Simulation summary

When A15 V3Ir (space group Pm-3n) is calculated with rVV10, the density of states within about 0.2 eV of the Fermi level is 0.690 states/eV per atom. When TiTe3 (space group P4/mmm, No. 123) (under biaxial strain of +2% in the (110) plane, other dimensions fixed) is calculated with HSE06, the calculated band gap is 0.00 eV. We ran HSE06 on tetragonal CaTiO3 (space group I4/mcm, No. 140) (under +2.25% shear between [100] and [001]) and found that its calculated band gap is 3.79 eV. In the lab, unstrained CaTiO3 (Pnma) shows a band gap of 3.4 eV. When CaMg3Ti4N8 (space group P1) is calculated with PET-MAD-S 1.6 (machine-learned potential), the lowest optical phonon at the zone centre (negative if imaginary) is 139.8 cm⁻¹. When 3R-TaS2 (space group R3m, No. 160) (ε_[1-100] = +1%, uniaxial) is calculated with r2SCAN+D3(BJ), the density of states within about 0.2 eV of the Fermi level is 0.754 states/eV per atom, the mean Fermi velocity is 2.666 10⁵ m/s, the energy relative to the unstrained cell is 1.100 meV/atom and the uniaxial stress, positive in tension is 1.844 GPa. We ran r2SCAN+rVV10 on Pt5SnP (space group P4/mmm, No. 123) and found that its density of states within about 0.2 eV of the Fermi level is 0.339 states/eV per atom. We ran PBEsol on Cr2TaMoC4 (space group Pmm2, No. 25) and found that its volume is 9.4 Å³/atom. We ran PBE0 on Pb2Zn2SeTe3 (space group P3m1) and found that its calculated smallest direct gap is 2.518 eV. We ran HSE06 on Ir7Co (space group Fm-3m) and found that its elastic constant C44 is 267.7 GPa, its largest spin moment on one atom is 2.428 μB, its Poisson's ratio (Hill average) is 0.238, its longitudinal speed of sound in a polycrystal is 5.548 km/s, its transverse speed of sound in a polycrystal is 3.252 km/s and its elastic Debye temperature is 446.9 K. When TiNbGaC (space group Pm, No. 6) is calculated with PET-MAD-S 1.6 (machine-learned potential), the lowest optical phonon at the zone centre (negative if imaginary) is 77.64 cm⁻¹. We ran MACE-MPA-0 (machine-learned potential) on Mg4Zn4S7Se (space group P3m1, No. 156) (+1.5% biaxial strain parallel to (10-10)) and found that its volume is 22.6 Å³/atom. When AgBi3S5 (space group C2/m, No. 12) (+3% biaxial strain parallel to (100)) is calculated with r²SCAN (remark: doubtful), the hole mass (harmonic mean over directions) is 0.735 m_e. When Ge7S6Se (space group R-3, No. 148) is calculated with PET-MAD-S 1.6 (machine-learned potential) (remark: without LO-TO splitting), the highest zone-center phonon is 243 cm-1. When Ga3AlN3P (space group R3m, No. 160) (under biaxial strain of -1.5% in the (0001) plane, other dimensions fixed) is calculated with B3PW91, the calculated band gap is 1.28 eV. We ran PBEsol+DMFT on CrRh2Pb (space group I4/mmm, No. 139) and found that its largest lasting moment of a d shell in the paramagnet is 3.525 μB and its largest instantaneous moment of a d shell is 3.760 μB. We ran r²SCAN on Hf2W7 (space group P-3m1) and found that its density is 18.09 g/cm³, its mean distance to the nearest neighbour is 2.725 Å, its lattice constant a is 4.563 Å, its lattice constant c is 8.366 Å and its mean distance from the Hf site to its 8 nearest neighbours is 2.808 Å. We ran HLE17 on KAlSe2 (space group I4/mcm, No. 140) (-2.4% biaxial strain parallel to (001)) (remark: doubtful) and found that its electron effective mass is 0.30 m_e. We ran PBEsol on B5NAs2Sb2 (space group R3m, No. 160) and found that its volume is 13.9 Å³/atom. We ran SevenNet-l3i5 (machine-learned potential) on Na2Ag2GeSn (space group P-6m2, No. 187) and found that its bulk modulus is 43 GPa. When Rb2TeSeS4 (space group P1, No. 1) (ε_[001] = -1.2%, uniaxial) is calculated with HSE06, the calculated band gap is 2.08 eV. We ran MS-B86bl on MgCa (space group Pm-3m, No. 221) and found that its density of states within about 0.2 eV of the Fermi level is 0.863 states/eV per atom. We ran PBEsol on PuRh3 (space group Pm-3m, No. 221) (+2.4% biaxial strain parallel to (111)) (remark: without LO-TO splitting) and found that its highest zone-center phonon is 183 cm-1. When W2CoPt (space group Pmmm) is calculated with MACE-MPA-0 (machine-learned potential), the volume is 14.4 Å³/atom. We ran N12 on InNi7O12 (space group Im-3, No. 204) (remark: doubtful) and found that its volume is 8.8 Å³/atom.